Computed values

amorphous gallium-zinc oxide (1:5 Ga:Zn), O atom (bonded to 1 Ga and 3 Zn; 2.97 Å from the defect) at an O vacancy holding two H (charge +2; as one H on metal and a hydroxyl; the missing O was bonded to 1 Ga and 3 Zn; nearest metals Ga at 1.8 Å, Zn at 1.9 Å, Zn at 2.5 Å, Ga at 3.2 Å and Zn at 3.2 Å) by r2SCAN meta-GGA (remark: not checked against measurements; a learned potential made the glass; without the cell's charged background, about 0.2 eV higher per unit of positive charge; with the core hole its sign may differ) => ΔEB(O 1s, initial state) with respect to the pristine-film O average 0.34 eV, initial-state O 1s core-level binding energy shift relative to the same atom in the defect-free structure 0.04 eV
amorphous gallium-zinc oxide (1:1 Ga:Zn), O atom (bonded to 2 Ga and 1 Zn; 3.69 Å from the defect) at interstitial H (charge +1; as a hydroxyl; nearest metals Ga at 2.4 Å, Zn at 2.4 Å, Ga at 2.7 Å, Ga at 2.7 Å and Zn at 2.9 Å) by r2SCAN meta-GGA (remark: not checked against measurements; a learned potential made the glass; includes a lasting rearrangement of the glass; without the cell's charged background, about 0.2 eV higher per unit of positive charge; with the core hole its sign may differ) => ΔEB(O 1s, initial state) with respect to the pristine-film O average -0.12 eV, initial-state O 1s core-level binding energy shift relative to the same atom in the defect-free structure 0.08 eV
amorphous In-Ga-Zn oxide (In:Ga:Zn = 4:2:3), O atom (bonded to 2 In and 1 Ga; 2.53 Å from the defect) at an O vacancy with one H 2.7 Å away (charge -1; as H on metal; the missing O was bonded to 1 In, 1 Ga and 1 Zn; the metals nearest to the vacant site are Zn at 1.8 Å, In at 1.8 Å, In at 2.8 Å, In at 2.9 Å and Ga at 3.1 Å) by r2SCAN meta-GGA (remark: not checked against measurements; a learned potential made the glass; metals trap two of the electrons, and in HSE06 such forms are almost never as stable as charge +1; without the cell's charged background, about 0.2 eV higher per unit of positive charge; with the core hole its sign may differ) => ΔEB(O 1s, initial state) with respect to the pristine-film O average -0.34 eV, initial-state O 1s core-level binding energy shift relative to the same atom in the defect-free structure -0.13 eV
amorphous indium-gallium oxide (1:5 In:Ga), O atom (bonded to 1 In and 2 Ga; 2.80 Å from the defect) at interstitial H (charge -1; as H on metal; nearest metals Ga at 1.6 Å, Ga at 2.9 Å, In at 3.4 Å, In at 3.4 Å and Ga at 3.5 Å) by r2SCAN meta-GGA (remark: not checked against measurements; a learned potential made the glass; usually not the lowest form at this charge; without the cell's charged background, about 0.2 eV higher per unit of positive charge; with the core hole its sign may differ) => ΔEB(O 1s, initial state) with respect to the pristine-film O average -0.03 eV, initial-state O 1s core-level binding energy shift relative to the same atom in the defect-free structure 0.01 eV
a-InGaZnO (In:Ga:Zn = 1:4:1), O atom (bonded to 2 Ga and 1 Zn; 3.02 Å from the defect) at an O vacancy (charge 0; the missing O was bonded to 1 In and 2 Ga; nearest metals Ga at 1.8 Å, In at 1.8 Å, Ga at 2.6 Å, Ga at 3.3 Å and Ga at 3.3 Å) by r2SCAN meta-GGA (remark: not checked against measurements; a learned potential made the glass; with the core hole its sign may differ) => ΔEB(O 1s, initial state) with respect to the pristine-film O average 0.55 eV, initial-state O 1s core-level binding energy shift relative to the same atom in the defect-free structure 0.22 eV
a-InGaZnO (In:Ga:Zn = 1:1:4), O atom (bonded to 1 In, 1 Ga and 1 Zn; 2.55 Å from the defect) at interstitial H (charge -1; as H on metal; nearest metals Zn at 1.8 Å, Ga at 1.8 Å, Zn at 2.2 Å, Zn at 2.5 Å and Zn at 2.7 Å) by r2SCAN meta-GGA (remark: not checked against measurements; a learned potential made the glass; usually not the lowest form at this charge; without the cell's charged background, about 0.2 eV higher per unit of positive charge; with the core hole its sign may differ) => ΔEB(O 1s, initial state) with respect to the pristine-film O average -0.27 eV, initial-state O 1s core-level binding energy shift relative to the same atom in the defect-free structure -0.15 eV
amorphous gallium-zinc oxide (5:1 Ga:Zn), O atom (bonded to 2 Ga and 1 Zn; 2.38 Å from the defect) at an O vacancy holding two H (charge +2; as one H on metal and a hydroxyl; the missing O was bonded to 3 Ga; nearest metals Ga at 1.8 Å, Ga at 2.0 Å, Ga at 2.2 Å, Ga at 3.1 Å and Zn at 3.6 Å) by r2SCAN meta-GGA (remark: not checked against measurements; a learned potential made the glass; without the cell's charged background, about 0.2 eV higher per unit of positive charge; with the core hole its sign may differ) => ΔEB(O 1s, initial state) with respect to the pristine-film O average -0.15 eV, initial-state O 1s core-level binding energy shift relative to the same atom in the defect-free structure 0.22 eV
amorphous In-Ga-Zn oxide (In:Ga:Zn = 2:3:1), O atom (bonded to 1 In, 1 Ga and 2 Zn; 3.07 Å from the defect) at an O vacancy (charge 0; the missing O was bonded to 2 Ga and 1 Zn; nearest metals Ga at 1.6 Å, Ga at 1.7 Å, Zn at 2.7 Å, Ga at 3.4 Å and Zn at 3.5 Å) by r2SCAN meta-GGA (remark: not checked against measurements; a learned potential made the glass; with the core hole its sign may differ) => ΔEB(O 1s, initial state) with respect to the pristine-film O average 0.63 eV, initial-state O 1s core-level binding energy shift relative to the same atom in the defect-free structure 0.11 eV
amorphous InGaZnO4 generated with a cooling rate of 270 K/ps, O atom (bonded to 1 In and 2 Ga; 3.31 Å from the defect) at an O vacancy with one H 2.7 Å away (charge -1; as H on metal; the missing O was bonded to 1 In, 1 Ga and 1 Zn; the metals nearest to the vacant site are In at 1.3 Å, Ga at 1.6 Å, Zn at 2.7 Å, In at 3.1 Å and Ga at 3.4 Å) by r2SCAN meta-GGA (remark: not checked against measurements; a learned potential made the glass; metals trap two of the electrons, and in HSE06 such forms are almost never as stable as charge +1; without the cell's charged background, about 0.2 eV higher per unit of positive charge; with the core hole its sign may differ) => ΔEB(O 1s, initial state) with respect to the pristine-film O average -0.36 eV, initial-state O 1s core-level binding energy shift relative to the same atom in the defect-free structure -0.23 eV
amorphous In-Zn oxide (In:Zn = 1:2), O atom (bonded to 2 In and 2 Zn; 2.88 Å from the defect) at an O vacancy with one H 3.9 Å away (charge -1; as H on metal; the missing O was bonded to 1 In and 3 Zn; the metals nearest to the vacant site are In at 1.7 Å, Zn at 1.8 Å, In at 2.4 Å, In at 2.5 Å and Zn at 3.2 Å) by r2SCAN meta-GGA (remark: not checked against measurements; a learned potential made the glass; it may ionize in a larger cell; metals trap two of the electrons, and in HSE06 such forms are almost never as stable as charge +1; includes a lasting rearrangement of the glass; without the cell's charged background, about 0.2 eV higher per unit of positive charge; with the core hole its sign may differ) => ΔEB(O 1s, initial state) with respect to the pristine-film O average 0.18 eV, initial-state O 1s core-level binding energy shift relative to the same atom in the defect-free structure -0.22 eV
amorphous indium-zinc oxide (1:3 In:Zn), O atom (bonded to 2 In and 1 Zn; 3.50 Å from the defect) at an O vacancy (charge +2; the missing O was bonded to 3 In and 1 Zn; nearest metals In at 2.0 Å, Zn at 2.3 Å, In at 2.4 Å, In at 2.7 Å and In at 3.5 Å) by r2SCAN meta-GGA (remark: not checked against measurements; a learned potential made the glass; includes a lasting rearrangement of the glass; without the cell's charged background, about 0.2 eV higher per unit of positive charge; with the core hole its sign may differ) => ΔEB(O 1s, initial state) with respect to the pristine-film O average -0.24 eV, initial-state O 1s core-level binding energy shift relative to the same atom in the defect-free structure 0.04 eV
a-InGaZnO (In:Ga:Zn = 4:1:1), O atom (bonded to 1 In, 1 Ga and 1 Zn; 2.65 Å from the defect) at an O vacancy (charge 0; the missing O was bonded to 2 In, 1 Ga and 1 Zn; nearest metals Zn at 1.7 Å, Ga at 2.0 Å, In at 2.4 Å, In at 2.6 Å and Ga at 3.2 Å) by r2SCAN meta-GGA (remark: not checked against measurements; a learned potential made the glass; with the core hole its sign may differ) => ΔEB(O 1s, initial state) with respect to the pristine-film O average 0.28 eV, initial-state O 1s core-level binding energy shift relative to the same atom in the defect-free structure 0.42 eV
a-InGaZnO (In:Ga:Zn = 3:1:1), O atom (bonded to 2 In, 1 Ga and 1 Zn; 3.74 Å from the defect) at interstitial H (charge -1; as H on metal; nearest metals Zn at 1.7 Å, In at 1.8 Å, Zn at 2.8 Å, Ga at 3.1 Å and In at 3.2 Å) by r2SCAN meta-GGA (remark: not checked against measurements; a learned potential made the glass; usually not the lowest form at this charge; without the cell's charged background, about 0.2 eV higher per unit of positive charge; with the core hole its sign may differ) => ΔEB(O 1s, initial state) with respect to the pristine-film O average 0.06 eV, initial-state O 1s core-level binding energy shift relative to the same atom in the defect-free structure -0.04 eV
Ga2O3 in the amorphous state, O atom (bonded to 3 Ga; 2.93 Å from the defect) at an O vacancy (charge 0; the missing O was bonded to 3 Ga; nearest metals Ga at 1.4 Å, Ga at 1.6 Å, Ga at 2.3 Å, Ga at 3.1 Å and Ga at 3.6 Å) by r2SCAN meta-GGA (remark: not checked against measurements; a learned potential made the glass; with the core hole its sign may differ) => ΔEB(O 1s, initial state) with respect to the pristine-film O average -0.09 eV, initial-state O 1s core-level binding energy shift relative to the same atom in the defect-free structure 0.15 eV
amorphous indium-zinc oxide (2:1 In:Zn), O atom (bonded to 3 In; 2.59 Å from the defect) at an O vacancy holding two H (charge 0; as two H on metals; the missing O was bonded to 4 In; nearest metals In at 1.7 Å, In at 2.4 Å, In at 2.4 Å, In at 2.8 Å and Zn at 3.7 Å) by r2SCAN meta-GGA (remark: not checked against measurements; a learned potential made the glass; includes a lasting rearrangement of the glass; with the core hole its sign may differ) => ΔEB(O 1s, initial state) with respect to the pristine-film O average 0.10 eV, initial-state O 1s core-level binding energy shift relative to the same atom in the defect-free structure 0.38 eV
a-InGaZnO (In:Ga:Zn = 2:1:2), O atom (bonded to 2 In and 2 Zn; 3.37 Å from the defect) at interstitial H (charge +1; as a hydroxyl; nearest metals In at 2.6 Å, Zn at 2.7 Å, In at 2.7 Å, Ga at 2.7 Å and In at 3.0 Å) by r2SCAN meta-GGA (remark: not checked against measurements; a learned potential made the glass; without the cell's charged background, about 0.2 eV higher per unit of positive charge; with the core hole its sign may differ) => ΔEB(O 1s, initial state) with respect to the pristine-film O average 0.31 eV, initial-state O 1s core-level binding energy shift relative to the same atom in the defect-free structure 0.27 eV